First-principles data

[DFT (LDA)] MoTe2, sheet, +1% biaxial strain in its plane: average nearest-neighbor distance = 2.687 Å, thickness between the outermost atoms = 3.557 Å, shortest center-to-vertex distance in the Te coordination polyhedron = 2.687 Å, longest Te–X distance (X = first-shell neighbor) = 2.687 Å
[DFT-PBE] Rh2SrP2 (I4/mmm), lattice fixed to that of BaRh2P2: average nearest-neighbor distance = 2.575 Å, avg. NN distance at the Sr site (20 neighbors) = 3.640 Å
[DFT-PBEsol] ordered AlSe0.5S0.5, sheet: average nearest-neighbor distance = 2.380 Å, thickness between the outermost atoms = 4.830 Å, unit-cell edge length a = 3.628 Å, avg. NN distance at the Al site (4 neighbors) = 2.429 Å
[DFT-r2SCAN] Cu3YBa2O8 (P4/mmm), (001)-plane biaxial strain: -3%, cell clamped out of plane: average nearest-neighbor distance = 2.050 Å, shortest center-to-vertex distance in the O coordination polyhedron = 1.882 Å, longest O–X distance (X = first-shell neighbor) = 2.011 Å
[DFT-PBEsol] Zr3CN2 (P-3m1), (11-20)-plane biaxial strain: +1.5%, cell clamped out of plane: average nearest-neighbor distance = 2.298 Å, shortest center-to-vertex distance in the N coordination polyhedron = 2.288 Å, longest N–X distance (X = first-shell neighbor) = 2.369 Å
[DFT-r2SCAN] SrCaRu2O6 (I-42m), +2% uniaxial strain along [100], other dimensions held: average nearest-neighbor distance = 2.068 Å, shortest center-to-vertex distance in the Sr coordination polyhedron = 2.512 Å, longest Sr–X distance (X = first-shell neighbor) = 3.050 Å
[rVV10] InGa3N3Sb (P3m1), -2.4% biaxial strain in the (0001) plane, other dimensions held: average nearest-neighbor distance = 2.089 Å, shortest center-to-vertex distance in the In coordination polyhedron = 2.259 Å, longest In–X distance (X = first-shell neighbor) = 2.259 Å
[DFT-PBEsol] barium zirconate (BaZrO3) (Pm-3m), lattice fixed to that of BaMoO3: average nearest-neighbor distance = 2.172 Å, avg. NN distance at the Zr site (6 neighbors) = 2.006 Å
[DFT-PBE] ordered Ta0.5Nb0.5C (P-6m2), (10-10)-plane biaxial strain: +2.4%, cell clamped out of plane: average nearest-neighbor distance = 2.248 Å, shortest center-to-vertex distance in the Ta coordination polyhedron = 2.211 Å, longest Ta–X distance (X = first-shell neighbor) = 2.363 Å
[DFT-PBE] Hf3ZrSe8, sheet, +6% uniaxial strain along a shortest lattice vector, other dimensions held: average nearest-neighbor distance = 2.685 Å, thickness between the outermost atoms = 3.053 Å, shortest center-to-vertex distance in the Se coordination polyhedron = 2.680 Å, longest Se–X distance (X = first-shell neighbor) = 2.746 Å
[DFT-PBE] RuCu2 (Fm-3m), on the lattice of CoCu2: average nearest-neighbor distance = 2.396 Å, avg. NN distance at the Ru site (8 neighbors) = 2.396 Å
[PBE+D3(BJ)] tellurium tetrafluoride (TeF4) (P212121), shear strain of +1.5% between the [001] and [010] directions: average nearest-neighbor distance = 1.961 Å, shortest center-to-vertex distance in the Te coordination polyhedron = 1.883 Å, longest Te–X distance (X = first-shell neighbor) = 2.215 Å
[DFT-PBEsol] Hf2TaS2Se4, sheet, +1.5% biaxial strain in its plane: average nearest-neighbor distance = 2.566 Å, thickness between the outermost atoms = 3.212 Å, shortest center-to-vertex distance in the Ta coordination polyhedron = 2.466 Å, longest Ta–X distance (X = first-shell neighbor) = 2.615 Å
[DFT (LDA)] Nb2TaSrO6 (Amm2), (100)-plane biaxial strain: -3%, cell clamped out of plane: average nearest-neighbor distance = 1.995 Å, shortest center-to-vertex distance in the O coordination polyhedron = 1.880 Å, longest O–X distance (X = first-shell neighbor) = 2.115 Å
[DFT-PBE] niobium diselenide (NbSe2), sheet, uniaxial ΔL/L_0 = +1% along the in-plane direction orthogonal to a shortest lattice vector: average nearest-neighbor distance = 2.615 Å, thickness between the outermost atoms = 3.350 Å, shortest center-to-vertex distance in the Se coordination polyhedron = 2.615 Å, longest Se–X distance (X = first-shell neighbor) = 2.623 Å, transverse in-plane strain ε_trans = -0.325 %
[DFT-PBE] Ni2CoFe3 (C2/m), (001)-plane biaxial strain: +3%, cell clamped out of plane: average nearest-neighbor distance = 2.508 Å, shortest center-to-vertex distance in the Ni coordination polyhedron = 2.507 Å, longest Ni–X distance (X = first-shell neighbor) = 2.608 Å
[DFT-PBEsol] CoVO4 (Cmmm), +1% biaxial strain in the (010) plane, other dimensions held: average nearest-neighbor distance = 1.872 Å, shortest center-to-vertex distance in the V coordination polyhedron = 1.886 Å, longest V–X distance (X = first-shell neighbor) = 1.896 Å
[DFT-r2SCAN] TiZrSn2O6 (Fm-3m), lattice fixed to that of Pb2ZrTiO6: average nearest-neighbor distance = 2.154 Å, avg. NN distance at the Sn site (12 neighbors) = 2.862 Å
[DFT-PBE] antimony selenide (Sb2Se3), sheet, in-plane strain: -1%, biaxial: average nearest-neighbor distance = 2.701 Å, thickness between the outermost atoms = 5.984 Å, shortest center-to-vertex distance in the Sb coordination polyhedron = 2.617 Å, longest Sb–X distance (X = first-shell neighbor) = 3.069 Å
[DFT-PBEsol] Al4Ni3 (C2/m), shear strain of +2.25% between the [001] and [010] directions: average nearest-neighbor distance = 2.388 Å, shortest center-to-vertex distance in the Al coordination polyhedron = 2.374 Å, longest Al–X distance (X = first-shell neighbor) = 2.497 Å
[DFT-PBEsol] Hf3ZrO8 (I-42m), +2% uniaxial strain along [001], other dimensions held: average nearest-neighbor distance = 2.052 Å, shortest center-to-vertex distance in the Hf coordination polyhedron = 2.047 Å, longest Hf–X distance (X = first-shell neighbor) = 2.053 Å
[DFT-PBE] AlBAs2 (P3m1), on the lattice of GaBAs2: average nearest-neighbor distance = 2.218 Å, avg. NN distance at the Al site (4 neighbors) = 2.391 Å
[DFT-PBE] Sr2ZrTiO6 (Fm-3m), on the lattice of Ba2ZrTiO6: average nearest-neighbor distance = 2.197 Å, avg. NN distance at the Sr site (12 neighbors) = 2.914 Å
[DFT-PBEsol] TiSSe, sheet: average nearest-neighbor distance = 2.434 Å, thickness between the outermost atoms = 3.154 Å, unit-cell edge length a = 3.404 Å, b lattice parameter = 5.913 Å, avg. NN distance at the Ti site (6 neighbors) = 2.468 Å